Computed values

Within HSE06 on r2SCAN geometries, a Zn atom (bonded to 4 O at 1.94 to 2.16 Å) in amorphous GaZnO_x (Ga/Zn = 1/2) (pristine structure from quench run 1) (remark: such values missed their lab check; a learned potential made the glass) is found to have a zinc-67 quadrupolar coupling C_Q of -12.6 MHz.
Within rev-vdW-DF2, Sc5Si3 (space group P6_3/mcm) is found to have an enthalpy of formation at 298 K (harmonic approximation) of -0.789 eV per atom.
Within r2SCAN-D4/SMD//B3LYP-D4, the aqueous oxidation of the Si-Si bond of Si(SiH3)F2-SiH3 (a cluster model of silicon) by H2O2 with HF (3 further explicit waters, etchant at 1 mol/L, its parts already together, multistep oxidation) (remark: this method missed its lab check; the change with temperature is unreliable) is found to have a log10(k_Eyring/s⁻¹) per bond at 80 °C with 1 mol/L pre-associated etchant of 7.2.
A P–H defect pair (P_Se–H_i) in 2H-tungsten diselenide (2H polytype, at the measured lattice, charge 0, atom: P with 1 H at 1.41 Å, 3 W at 2.38 Å and 1 Se at 3.05 Å, part of the defect) was studied in HSE06 ΔSCF on r2SCAN geometries (remark: such values missed their lab check, which had only other elements), where its P 2p XPS chemical shift vs. P on the Se site (q = -1) equals 1.76 eV.
the step HCl* + O* → OH* + Cl* on the (111) facet of Ir was studied in optB88-vdW//rev-vdW-DF2 (remark: not checked against measurements), where its ΔE of reaction with adsorbates at infinite separation equals -0.86 eV.
the hcp Ru(0001) / about 10 Å of melt-quenched TaN / fcc Cu(111) junction (the lowest in energy of 3 small samples, listed from the bottom up, matched at 12:13 surface cells, strained by up to 1.4%, each crystal's close-packed rows turned from the last one's by 16°) was studied in PBEsol + Landauer transport (remark: the same calculation in r2SCAN missed its lab check on sharp joins of pure metals; a learned potential made the glass), where its resistance-area product equals 4.40 fΩ m², its average probability that an electron coming from the lower Ru is reflected equals 88.7 %, its 1 − T̄ for electrons incident from the upper Cu (T̄ = mean transmission probability) equals 82.5 % and its Landauer conductance per unit area equals 0.1945 ×10¹⁵ S/m².
K single atom on divacancy-defective freestanding h-BN monolayer (at its adsorption site) was studied in r2SCAN+rVV10 (remark: this method missed its lab check), where its vertical distance from the sheet midplane equals 2.21 Å.
Within DFT (r2SCAN), a Si vacancy with added H near the interface of SiO2 on the polar faces of 4H-SiC (at a depth of 3.2 Å in 4H-SiC, measured from interface 1 between its Si face (0001) and SiO2) (remark: one site in one model; a metastable level in HSE06; the passivant doesn't stay bonded at the defect; the defect moves or rebonds away from this site; the same calculation in HSE06 missed its lab check) is found to have an E(+3/+2) − E_V in terms of the 4H-SiC valence band edge of 0.13 eV.